| compound | symmetry | functional | remark | result |
|---|---|---|---|---|
| trigonal InTlGeF<sub>6</sub> | P3m1 | DFT-r2SCAN | - | per-atom electron population of the occupied Tl(6s) states 1.9; barycentre of the filled part of the Tl 6s band referenced to the valence band edge E<sub>v</sub> -2.51 eV; per-atom electron population of the occupied Tl(6p) states 0.4; barycentre of the filled part of the Tl 6p band referenced to the valence band edge E<sub>v</sub> -3.84 eV; per-atom electron population of the occupied In(5s) states 1.8; barycentre of the filled part of the In 5s band referenced to the valence band edge E<sub>v</sub> -0.82 eV |
| C18H34N4O6 | P-1 | r²SCAN+rVV10 shifted to the HSE06 gap | - | refractive index at 589 nm at 37° to the c axis 1.57; refractive index n at 40° from [010] (λ = 589 nm) 1.63; index of refraction at 34° to the a-axis for a wavelength of 589 nm 1.65 |
| TeSe2 | C2 | r²SCAN+rVV10 shifted to the HSE06 gap | - | n(0) 3.85; high-frequency dielectric constant 14.8; refractive index at 589 nm 4.54; birefringence Δn at long wavelengths 0.815; birefringence at a wavelength of 589 nm 1.187; direct absorption edge (α = 1 μm⁻¹) 1.26 eV |
| orthorhombic SnTaTi<sub>2</sub> | Cmcm | DFT-r2SCAN | - | absorptive part of the interband relative permittivity at 3 eV 15; absorptive part of the interband relative permittivity at 5 eV 10 |
| Sc3Pd4In | R-3m | DFT-r2SCAN | metallic, and in good metals electrons carry most of the heat | K/μ 3.07; v<sub>l</sub> 4.74 km/s; transverse speed of sound 2.26 km/s; average acoustic velocity 2.54 km/s; θ<sub>D</sub> 290 K; minimum lattice thermal conductivity κ<sub>min</sub> 0.76 W/(m·K) |
| tetragonal CrGaAsO<sub>6</sub> | P4<sub>2</sub>nm | r²SCAN+U | - | magnetic ordering (Curie) temperature 17 K; magnetic transition temperature from mean-field theory (MFT) 27 K; paramagnetic Curie–Weiss temperature 27 K; energy span of the magnon dispersion 20 meV; spin-wave stiffness coefficient 15 meV Å²; A<sub>exch</sub> 0.14 pJ/m |
| cubic SnCoTiLi | F-43m | DFT-HSE06 | - | calculated E<sub>gap</sub> 1.52 eV |
| Ba3PbFe2O9 | P-3m1 | r²SCAN+U | - | Fermi-level DOS including spin-orbit effects 0.14 per eV per atom |